Calculated properties

HISS run on N on O's site with added H near the interface of amorphous SiO2 on amorphous InGaZnO4, 1.3 Å into the amorphous InGaZnO4 from interface 1 (remark: one site in one model; one charge is only metastable; the glass itself may hold the carrier; the passivant doesn't stay bonded at the defect; includes a wider rearrangement of the stack; an unsure charge correction; the same calculation in HSE06 missed its lab check) finished: transition level above valence band of amorphous InGaZnO4 (+5/+4) = 3.64 eV